{"formula": "EuAg4In8", "sg": "C2/m", "case": "neutral V_{In} (site 3 of 4), 26-atom simulation cell", "xc": "DFT-PBEsol", "average outward displacement of the defect's nearest neighbors [angstrom]": -0.122, "max. displacement of host atoms [angstrom]": 0.547}